Task: estimate the r²SCAN result for an O atom (bonded to 2 In, 1 Ga and 1 Zn at 1.85 to 2.32 Å) in amorphous InGaZnO4 (defect-free, quenched sample 8) (remark: such values missed their lab check; a learned potential made the glass).
Answer: ¹⁷O quadrupole coupling C_Q (eQV_zz/h) 2.75 MHz and quadrupole asymmetry parameter η 0.87

Task: estimate the LAK on r2SCAN geometries result for an O atom (bonded to 4 In; 3.95 Å from the defect) at an O vacancy holding one H (charge +1; as H on metal; the missing O was bonded to 1 In, 1 Ga and 2 Zn; nearest metals Ga at 1.7 Å, Zn at 2.1 Å, In at 2.5 Å, Zn at 2.8 Å and Zn at 3.5 Å) in non-crystalline In–Ga–Zn oxide with [In]:[Ga]:[Zn] = 4:2:3 (remark: such values missed their lab check; a learned potential made the glass).
Answer: ¹⁷O quadrupole coupling C_Q (eQV_zz/h) 2.11 MHz

Q: What does LAK on r2SCAN geometries give for an O atom (bonded to 2 In and 1 Ga at 1.85 to 2.07 Å) in amorphous In-Ga-Zn oxide (In:Ga:Zn = 3:1:2) (defect-free, quenched sample 1) (remark: such values missed their lab check; a learned potential made the glass)?
A: The ¹⁷O quadrupole coupling C_Q (eQV_zz/h) is 2.87 MHz.

Task: estimate the HSE06 on r2SCAN geometries result for an O atom (bonded to 1 In, 2 Ga and 1 Zn; 2.60 Å from the defect) at interstitial H (charge -1; as H on metal; nearest metals Zn at 1.7 Å, Ga at 1.9 Å, Ga at 2.5 Å, Ga at 2.8 Å and Zn at 3.1 Å) in non-crystalline In–Ga–Zn oxide with [In]:[Ga]:[Zn] = 1:2:1 (remark: such values missed their lab check; a learned potential made the glass; usually not the lowest form at this charge; includes a lasting rearrangement of the glass).
Answer: ¹⁷O quadrupole coupling C_Q (eQV_zz/h) 1.29 MHz

Task: estimate the r²SCAN result for an O atom (bonded to 1 In, 1 Ga and 2 Zn; 2.48 Å from the defect) at an O vacancy (charge +2; the missing O was bonded to 1 Ga and 3 Zn; nearest metals Zn at 2.0 Å, Zn at 2.5 Å, Zn at 2.7 Å, Ga at 2.8 Å and Ga at 3.1 Å) in amorphous In-Ga-Zn oxide (In:Ga:Zn = 1:3:6) (remark: such values missed their lab check; a learned potential made the glass; includes a lasting rearrangement of the glass; the sign means little, as η is near 1).
Answer: ¹⁷O quadrupole coupling C_Q (eQV_zz/h) -1.65 MHz and quadrupole asymmetry parameter η 0.92

Task: estimate the LAK on r2SCAN geometries result for an O atom (bonded to 1 In and 2 Ga; 3.04 Å from the defect) at an O vacancy (charge 0; the missing O was bonded to 2 In, 1 Ga and 1 Zn; nearest metals In at 1.4 Å, Ga at 1.6 Å, In at 2.5 Å, Zn at 2.6 Å and Ga at 3.7 Å) in amorphous In-Ga-Zn oxide (In:Ga:Zn = 1:3:2) (remark: such values missed their lab check; a learned potential made the glass).
Answer: ¹⁷O quadrupole coupling C_Q (eQV_zz/h) 3.52 MHz

Q: What does HSE06 on r2SCAN geometries give for an O atom (bonded to 3 In and 1 Zn; 3.17 Å from the defect) at an O vacancy holding two H (charge 0; as two H on metals; the missing O was bonded to 3 In and 1 Zn; nearest metals In at 2.1 Å, Zn at 2.1 Å, In at 2.2 Å, In at 2.6 Å and Zn at 2.9 Å) in amorphous indium zinc oxide with an atomic In:Zn ratio of 1:3 (remark: such values missed their lab check; a learned potential made the glass)?
A: The ¹⁷O quadrupole coupling C_Q (eQV_zz/h) is -1.70 MHz.

Task: estimate the HSE06 on r2SCAN geometries result for an O atom (bonded to 3 Ga; 2.41 Å from the defect) at interstitial H (charge -1; as H on metal; nearest metals Ga at 1.6 Å, Ga at 1.9 Å, Ga at 2.8 Å, Ga at 2.9 Å and Ga at 2.9 Å) in non-crystalline Ga2O3 (remark: such values missed their lab check; a learned potential made the glass; usually not the lowest form at this charge).
Answer: ¹⁷O quadrupole coupling C_Q (eQV_zz/h) 6.00 MHz

Task: estimate the HSE06 on r2SCAN geometries result for an O atom (neighbours Ga at 1.81 Å (which has 4 O), In at 2.13 Å (5 O), In at 2.19 Å (5 O); 2.43 Å from the defect) at interstitial H (charge -1; as H on metal; nearest metals In at 1.8 Å, In at 2.0 Å, In at 2.9 Å, Zn at 3.0 Å and Zn at 3.0 Å) in non-crystalline In–Ga–Zn oxide with [In]:[Ga]:[Zn] = 1:1:2 (remark: such values missed their lab check; a learned potential made the glass; usually not the lowest form at this charge; includes a lasting rearrangement of the glass).
Answer: ¹⁷O quadrupole coupling C_Q (eQV_zz/h) 4.00 MHz and quadrupole asymmetry parameter η 0.56

Q: What does LAK on r2SCAN geometries give for an O atom (bonded to 4 In; 3.29 Å from the defect) at an O vacancy (charge 0; the missing O was bonded to 3 In; nearest metals In at 1.5 Å, In at 1.9 Å, In at 2.6 Å, In at 3.0 Å and In at 3.5 Å) in non-crystalline In–Ga–Zn oxide with [In]:[Ga]:[Zn] = 10:1:1 (remark: such values missed their lab check; a learned potential made the glass)?
A: The ¹⁷O quadrupole coupling C_Q (eQV_zz/h) is -1.73 MHz.

Q: What does LAK on r2SCAN geometries give for an O atom (bonded to 2 In and 1 Ga; 2.60 Å from the defect) at interstitial H (charge -1; as a hydroxyl; nearest metals In at 2.6 Å, In at 2.6 Å, In at 2.6 Å, In at 2.8 Å and In at 3.1 Å) in amorphous In-Ga oxide (In:Ga = 3:1) (remark: such values missed their lab check; a learned potential made the glass; it may ionize in a larger cell; metals trap two of the electrons, and in HSE06 such forms are almost never as stable as charge +1; includes a lasting rearrangement of the glass)?
A: The ¹⁷O quadrupole coupling C_Q (eQV_zz/h) is 5.45 MHz.

Q: What does r²SCAN give for an O atom (bonded to 3 In at 2.04 to 2.24 Å) in non-crystalline In2O3 (defect-free, quenched sample 2) (remark: such values missed their lab check; a learned potential made the glass)?
A: The ¹⁷O quadrupole coupling C_Q (eQV_zz/h) is -4.01 MHz and the quadrupole asymmetry parameter η is 0.65.